Within PBE+D3(BJ), a two-dimensional (2D) nanosheet of SiSSe (2L, θ = 180°, Se atop Si) is found to have a calculated smallest direct gap of 1.139 eV.
Within DFT (LDA), a two-dimensional (2D) nanosheet of Bi$_{2}$S$_{3}$ is found to have a calculated smallest direct gap of 1.390 eV.
Within PBE+D3, a two-dimensional (2D) nanosheet of GaS (2L, θ = 180°, S atop Ga) is found to have a calculated smallest direct gap of 2.119 eV.
A two-dimensional (2D) nanosheet of BiSbSe$_{2}$Te was studied in hybrid DFT (HSE06), where its calculated smallest direct gap equals 1.580 eV.
A two-dimensional (2D) nanosheet of WS$_{2}$ (bilayer, one layer rotated by 180°, S directly above S) was studied in HSE06@PBE, where its calculated smallest direct gap equals 2.477 eV.
Within r2SCAN+rVV10, a two-dimensional (2D) nanosheet of BiSbSTe$_{2}$ (bilayer, one layer rotated by 180°, Te directly above Te) is found to have a calculated smallest direct gap of 1.002 eV.
Within PBE0+D3(BJ)-ATM, a two-dimensional (2D) nanosheet of GaInTe$_{2}$ is found to have a calculated smallest direct gap of 2.830 eV.
Within PBE+D3(BJ), a sheet of In2SeS (two layers, parallel, Se over a hollow) is found to have a calculated smallest direct gap of 1.220 eV.
Within PBE+D3(BJ), a sheet of Ga2SeS (two layers, parallel, S over Se) is found to have a calculated smallest direct gap of 1.899 eV.
Within HSE06@PBE, a two-dimensional (2D) nanosheet of GaSe (bilayer, one layer rotated by 180°, Se directly above Se) is found to have a calculated smallest direct gap of 2.473 eV.
A sheet of MoSSe (two layers, parallel, S over Mo) was studied in vdW-DF-C09, where its calculated smallest direct gap equals 1.212 eV.
Within PBE+rVV10L, a two-dimensional (2D) nanosheet of ZrS$_{2}$ (2L, parallel, top-layer S over bottom-layer Zr) is found to have a calculated smallest direct gap of 1.641 eV.